Computed values

GGA-PBEsol predicts that antipolar orthorhombic (Pbca) ZrO2 with Ba on 3.12% of the cation sites and compensating vacancies on 1.56% of the O sites (clamped to the polar phase's (001) plane at 0% biaxial strain, in its own lowest orientation, one quasi-random Zr31BaO63 cell) (remark: not checked against measurements) has a shortest edge of the pseudocubic cell of 5.052 Å, a middle edge of the pseudocubic cell of 5.092 Å and a longest edge of the pseudocubic cell of 5.276 Å.
DFT-LDA gives BaZrO3 with the perovskite structure ((111) layer biaxially strained by +2%, R-3c space group) (remark: not checked against measurements) a theoretical band gap of 3.08 eV.
DD-RSH-CAM gives Sn substituting for Se (Sn_Se) in ZnSe a distance from the Sn atom to its nearest neighbour, Zn (charge 0) of 2.56 Å, a displacement of the Sn atom from the lattice site (charge 0) of 0.07 Å, a distance from the Sn atom to its nearest neighbour, Zn (charge -1) of 2.49 Å, a displacement of the Sn atom from the lattice site (charge -1) of 0.07 Å, a distance from the Sn atom to its nearest neighbour, Zn (charge -2) of 2.46 Å and a displacement of the Sn atom from the lattice site (charge -2) of 0.06 Å.
r²SCAN predicts that hcp Ru(11-20) surface with a single Si adatom per surface supercell (slab cell with in-plane area A = 80 Å^2) has a mean Ru-Si bond length between added atoms and the substrate of 2.48 Å.
GGA-PBEsol gives wurtzite-structure AlN containing 4.17 at.% boron and 4.17 at.% lutetium relative to total cations (zero stress, one Al44B2Lu2N48 special quasirandom structure (SQS), single-domain) (remark: not checked against measurements) an elastic constant C11 of 363 GPa, an elastic constant C12 of 137 GPa, an elastic constant C13 of 114 GPa, an elastic constant C33 of 341 GPa and an elastic constant C44 of 106 GPa.
r²SCAN gives the fluorine-on-oxygen substitutional defect in amorphous indium-gallium-zinc oxide (In:Ga:Zn molar ratio of 2:2:1) (at an O site with original Zn–O bonds of 1.98 and 1.99 Å and In–O bonds of 2.13 and 2.33 Å) (remark: a learned potential made the glass; not checked against measurements; one site in one model; in a larger cell the conduction band may take its electrons) a transition level below conduction band (+1/-1) of -0.56 eV.
HSE predicts that Zn migration by the interstitial mechanism in zinc-blende SiGe (F-43m) (an ordered alloy, path: the lowest for long-range travel, charge 0) (remark: not checked against measurements) has a migration barrier of 1.09 eV, a migration volume (positive if pressure raises the barrier) of 2.2 Å³, a slope of the migration barrier with tensile biaxial strain in the (001) plane of -15 meV/%, a slope of the migration barrier with tensile strain under uniaxial stress along [110] (minimum over orientations) of -59 meV/% and a slope of the migration barrier with tensile strain under uniaxial stress along [110] (maximum over orientations) of 45 meV/%.
rev-vdW-DF2 predicts that a single tungsten solute atom on a substitutional site 1.4 Å below the (100) surface of molybdenum has a height of W above the clean surface's top atoms of -1.44 Å, a displacement of W from the lattice site of 0.04 Å, a distance from W to the nearest Mo of 2.52 Å, a Bader charge of W of -0.06 e and a largest displacement of a host atom of 0.31 Å.
r2SCAN+rVV10 predicts that Sn(OMe)4 adsorbed on α-cristobalite SiO2(101) with 4.9 single silanols per nm² (coverage 0.61 per nm², intact) (remark: this method missed its lab check) has an adsorption energy (negative if bound) of -1.75 eV.
ωB97M-V//ωB97X-D3(BJ) gives the polar dissociation of an isolated SiF(NH3) molecule to Si(NH3)⁺ and F⁻ by electron impact (remark: not checked against measurements) a thermochemical threshold energy at 0 K of 8.90 eV.
r²SCAN predicts that a Zn atom (bonded to 4 O; 3.23 Å from the defect) at interstitial H (charge -1; as H on metal; nearest metals Zn at 1.7 Å, In at 2.0 Å, Ga at 2.9 Å, Zn at 2.9 Å and Zn at 3.2 Å) in a-In–Ga–Zn–O with cation ratio In:Ga:Zn = 3:1:2 (remark: not checked against measurements; a learned potential made the glass; usually not the lowest form at this charge; without the cell's charged background, about 0.2 eV higher per unit of positive charge; with the core hole its sign may differ) has an initial-state Zn 1s binding-energy shift (relative to its element's mean in the defect-free film) of -0.40 eV and an initial-state Zn 1s binding-energy shift (relative to the same atom without the defect) of 0.28 eV.
r²SCAN predicts that 1/2[1-10](111) slip in cubic Ge (#227) (slip between the closely spaced atomic planes (glide set)) (remark: not checked against measurements) has a unstable stacking fault energy (also relaxed sideways) of 1661 mJ/m² and a fraction of the slip at the energy's maximum (also relaxed sideways) of 0.25.
r2SCAN-D4//ωB97X-D3(BJ) gives the gas-phase ion-pair formation e⁻ + ZnCl(StBu) → Zn(StBu)⁺ + Cl⁻ + e⁻ (remark: not checked against measurements) a thermochemical threshold energy at 0 K of 8.50 eV.
r2SCAN+rVV10 with HSE06 band edges predicts that F on Se's site in α-GeSe (Pnma) (remark: this method missed its lab check on levels) has a zero phonon line (electron capture at charge 0) of 0.73 eV.
LAK on r2SCAN geometries predicts that a Zn atom (bonded to 4 O at 1.89 to 1.99 Å) (the higher in coupling of 2 such) in a-In–Ga–Zn–O with cation ratio In:Ga:Zn = 5:1:6 (sample 3, generated by quenching, no defect introduced) (remark: such values missed their lab check; a learned potential made the glass) has a quadrupole coupling C_Q of ⁶⁷Zn of 23.8 MHz.
ωB97M-V//ωB97X-D3(BJ) gives the product complex of the gas-phase protolysis Rh(acac)(cod) + N2H4 → Rh(NH2NH)(cod) + Hacac (singlet; Hacac: acetylacetone (enol), acac: acetylacetonate, cod: 1,5-cyclooctadiene) (remark: not checked against measurements) an enthalpy at 298 K relative to the separated reactants of 65.3 kJ/mol.
rev-vdW-DF2 predicts that the reaction NiCp2* → Ni(Cp)* + (Cp)* on Ni/Si-terminated NiSi(111) precovered with 2.6 Si per nm² (1.54 nm² surface supercell) (remark: this method missed its lab check on clean surfaces' barriers; the path may rise further; only an estimate, as no saddle converged) has an activation barrier from the adsorbed reactant of 1.57 eV and an energy of the transition state relative to the gas-phase reactant of -0.06 eV.
optB86b-vdW predicts that a parallel bilayer of boron phosphide on WS2 in AbA Ab stacking (registry given bottom first, anions in caps, strained to a shared lattice constant a) (remark: not checked against measurements) has an electrostatic potential step (vacuum above minus below) of 78.3 mV.
RPBE ΔSCF on r2SCAN+rVV10 geometries predicts that a surface Ru atom (bonded to 6 Al and 4 Ru, and to 2 Br of the adsorbate; 0.3 Å above the adsorbate-free surface's top heavy atom) beside reacted SiBr4 (split into BrSi (on Ru), 2 × Br (on Al and Ru) and Br (on Ru)) on bare RuAl(110) (coverage 1.00 per nm²) (remark: its lab check passed, but had no case like this; its calibration, in a metal, may not carry over; other products may be lower) has a core-level Ru 3d5/2 binding energy (from the Fermi level, calibrated to one measured line) of 278.94 eV.
scalar-relativistic r2SCAN predicts that the isolated neutral Ne–As diatomic system (different orbitals for different spins, lowest state found) has an expectation value of S² (0.45 Å apart) of 0.76, an expectation value of S² (0.5 Å apart) of 0.76, an expectation value of S² (0.6 Å apart) of 0.76, an expectation value of S² (0.7 Å apart) of 0.76, an expectation value of S² (0.8 Å apart) of 0.76 and an expectation value of S² (0.9 Å apart) of 0.76.
rev-vdW-DF2 predicts that SiCl/Ni(111) (remark: this method missed its lab check) has a formation energy (against SiH4(g), HCl(g) and H2(g)) of -2.25 eV.
r2SCAN+rVV10 gives the reaction Si-H* + Ru(EtCp)2 → Si-Ru(EtCp)* + EtCpH (Ru(EtCp)2 = bis(ethylcyclopentadienyl)ruthenium) at a full inhibitor layer of butylphosphonic acid (bound by BuPO3H2 + H* → PC4H10O3* + H2; 5.1 per nm²) on Si(100)-(2×1) with H-Si-Si-H surface dimers (one H per dimer atom) (1.18 nm² surface unit cell) (remark: not checked against measurements; a surface atom is drawn up, over an unknown barrier; from a constrained structure, not a true saddle; its electronic state is in doubt; other bonds change too) a transition-state energy (relative to the separated reactants) of 5.81 eV and an activation barrier (from the adsorbed state) of 6.43 eV.
RPBE//r2SCAN+rVV10 predicts that the reaction O(surface) + 2 HF(g) → 2 F(surface) + H2O(g) on rearranged form of bare β-Ga2O3(010), after replacing 0.7 O per nm² by 2 F each (1.37 nm² cell) (remark: not checked against measurements; a rebuilt layer, which a real surface needn't reach) has a mean reaction energy (from zero up to this coverage) of -1.62 eV.
r2SCAN+rVV10 predicts that vacancy-compensated Be-doped wurtzite GaN (Be on 12.5% of cation sites, vacancies on 4.17% of N sites) (cell relaxed to zero stress, single Ga42Be6N46 SQS, all units switched together via the layered hexagonal phase) (remark: not checked against measurements) has a switching barrier of 448.3 meV per formula unit, an energy of the reversed state relative to the start, with the dopants left in place of 27.8 meV per formula unit and a spontaneous polarization (half the charge switched along c) of 129.2 μC/cm².